DFT results

[DFT-PBEsol] asymmetric coincidence-site-lattice GB in bcc Mo, Σ = 75, 52.2°, (3 4̄ 0)/(2 1̄1 10), with S interstitial, site 13 of 93, sorted from most to least stable with an ML potential, 0.67 solute atoms nm⁻² (remark: not checked against measurements): solute segregation energy with respect to the most stable solute site in bulk Mo (negative for attraction) = -1.75 eV